DFT results

* scission of surface-bound CHOH into surface-bound CH and OH on Rh(111): RPBE//rev-vdW-DF2 (remark: not checked against measurements) reaction energy (each species adsorbed separately) -0.36 eV
* a-SiO2 with a surface OH coverage of 4.1 per nm², reaction O-H* + Hf(OiPr)4 → O-Hf(OiPr)3* + iPrOH (Hf(OiPr)4 = tetraisopropoxohafnium) at a full inhibitor layer of bis(dimethylamino)dimethylsilane (bound by SiMe2(NMe2)2 + H* → SiC4H12N* + C2H7N; 2.1 per nm²), less one molecule per cell,, 1.45 nm² cell: optB88-vdW//r2SCAN+rVV10 (remark: not checked against measurements; one patch of a glass that a learned potential made; the reference layer relaxed to a lower form; the separated products may be too high; the slab has a lower form) reaction energy (from the separated reactants to the separated products) -1.15 eV
* reaction Si2H6* + Cl* → SiH3SiH2* + HCl* on the Cu(111) surface: RPBE//rev-vdW-DF2 (remark: not checked against measurements; an adsorbate has partly split) reaction energy (each species adsorbed separately) 0.69 eV
* SiCl3CH3(ads) → SiCl2CH3(ads) + Cl(ads) on the Mo(110) surface: RPBE//rev-vdW-DF2 (remark: not checked against measurements) reaction energy (each species adsorbed separately) -2.17 eV
* reaction Ti(N(CH3)2)2Cp(NH)* → Ti(N(CH3)2)2CpN* + H* on N/Ti-terminated TiN(100): rev-vdW-DF2 (remark: this method puts whole depositions too far uphill) reaction energy (each species adsorbed separately) 0.83 eV
* the reaction COOH* → CO* + OH* on Pt(111): r2SCAN+rVV10//rev-vdW-DF2 (remark: not checked against measurements) reaction energy (each species adsorbed separately) 0.07 eV
* reaction Al(N(CH3)2)3* → Al(N(CH3)2)2* + N(CH3)2* on Al-terminated Al3Ti(110): r2SCAN+rVV10//rev-vdW-DF2 (remark: this method puts whole depositions too far uphill) reaction energy (each species adsorbed separately) -0.44 eV
* AlHI2(ads) → AlI2(ads) + H(ads) on RhAl(110) with mixed Al/Rh termination: rev-vdW-DF2 (remark: this method puts whole depositions too far uphill; a bond is so stretched that an adsorbate may be little more than its pieces; a pose with a barely broken bond is lower) reaction energy (each species adsorbed separately) -0.02 eV
* CH3NHCH2C(ads) → CH3NHCHC(ads) + H(ads) on the Ni(111) surface: rev-vdW-DF2 (remark: not checked against measurements) reaction energy (each species adsorbed separately) -0.18 eV
* 2×1-reconstructed clean Si(001), reaction PH3(g) → PH2* + H* (dissociative adsorption; PH2 goes to the Si atom and H to the C atom) at the two atoms of one dimer (bare Si and bare C), 2.36 nm² cell: r2SCAN+rVV10 (remark: not checked against measurements) reaction energy (from the separated reactants to the product) -2.47 eV
* fluorine-functionalized amorphous Al2O3 at a coverage of 7.2 F/nm², reaction F* + MoOCl4 → MoOFCl4* (bound by one of its O in the place of that F), 1.11 nm² cell: rev-vdW-DF2//r2SCAN+rVV10 (remark: not checked against measurements; one patch of a glass that a learned potential made; the slab has a lower form) reaction energy (from the separated reactants to the adsorbed products) -0.52 eV
* C2H4* → CH2CH* + H* on the Si/Ti-terminated C54-TiSi2(131) surface (lattice parameters a < b < c): r2SCAN+rVV10//rev-vdW-DF2 (remark: not checked against measurements) reaction energy (each species adsorbed separately) 0.04 eV
* the reaction CH2C(O)CHC(C)O* → CH2C(O)CHCO* + C* on Ru(0001): RPBE//rev-vdW-DF2 (remark: not checked against measurements) reaction energy (each species adsorbed separately) -0.49 eV
* elementary step Co(C2H5)Cl* → CoCl* + C2H5* on CoAl(110) with mixed Al/Co termination: rev-vdW-DF2 (remark: this method puts whole depositions too far uphill; the program warned about an electronic state) reaction energy (each species adsorbed separately) -0.32 eV
* otherwise H-terminated Si(001)-(2×1), reaction C2H5* → H* + C2H4(g) (β-hydride elimination; the group's β H atom goes to the Si atom that bore the alkyl) at the two atoms of one dimer (Si-C2H5 and Si-H), 2.36 nm² cell: ωB97M-V//r2SCAN+rVV10 (remark: not checked against measurements) reaction energy (to the separated products) 1.64 eV, reaction energy (to the adsorbed products, before desorption) 1.47 eV, desorption energy of the gaseous product 0.17 eV
* the reaction AlH2(Me-amd)* → AlH(Me-amd)* + H* on Al/Sc-terminated Al3Sc(111), Me-amd: N,N'-dimethylacetamidinate: rev-vdW-DF2 (remark: this method puts whole depositions too far uphill) reaction energy (each species adsorbed separately) -0.71 eV
* the reaction Ni(EtCp)* → Ni* + (EtCp)* on Si-terminated NiSi2(111): rev-vdW-DF2 (remark: this method puts whole depositions too far uphill) reaction energy (each species adsorbed separately) 0.32 eV
* IrCl(CO)3(ads) → Ir(CO)3(ads) + Cl(ads) on the Ir(111) surface: optB88-vdW//rev-vdW-DF2 (remark: this method puts whole depositions too far uphill) reaction energy (each species adsorbed separately) -0.15 eV
* Si0.5Ge0.5(100)(2×1) with one H per dimer atom, etch step H(g) → H (on the site's own Si), with the surface's Ge-Si parted (the first reaction of H• near the Si-Ge dimer bond of (*Ge)2(*GeH)SiH), at a site where one Si atom starts bonded to H at 1.49, Ge at 2.38, Ge at 2.39, Ge at 2.44 Å, 1.22 nm² cell: RPBE//r2SCAN+rVV10 (remark: not checked against measurements; one random arrangement of the alloy) reaction energy (from the separated reactants to the product) -1.15 eV
* the reaction Ni(CO)2* → Ni(CO)* + CO* on Al/Ni-terminated NiAl(110): RPBE//rev-vdW-DF2 (remark: this method puts whole depositions too far uphill) reaction energy (each species adsorbed separately) 0.28 eV
* the reaction Mo((CH3)3CN)2(N(CH3)2)2* → Mo((CH3)3CN)(N(CH3)2)2* + (CH3)3CN* on Si-terminated tetragonal MoSi2(112): r2SCAN+rVV10//rev-vdW-DF2 (remark: this method puts whole depositions too far uphill) reaction energy (each species adsorbed separately) -1.94 eV
* CH3C(CH)NCCH3* → CH3C(CH)N* + CH3C* on Si-terminated CoSi2(111): rev-vdW-DF2 (remark: not checked against measurements) reaction energy (each species adsorbed separately) 0.30 eV
* OH-containing amorphous SiO2 (OH/Si molar ratio 1/6, cell composition Si36O75H6), reaction Si-OH + H2 → Si-H + H2O of one molecule with one Si-OH bond, at one 1.62 Å bond picked for a low transition state, with the attacked Si bonded to 4 O, and the leaving O to 1 H and 1 Si at an angle of 114° to the bond: rev-vdW-DF2 on r2SCAN+rVV10 geometries (remark: the same calculation in r2SCAN+rVV10 missed its lab check on reaction energies; the glass is a bond-switching model) reaction energy (from the free gas and the empty glass, with the by-product removed to the gas, negative if favourable) 1.09 eV
* reaction SiCH3* → CH3* + Si* on Si-terminated MnP-type RhSi(011) (axes b < a < c): rev-vdW-DF2 (remark: not checked against measurements) reaction energy (each species adsorbed separately) -0.21 eV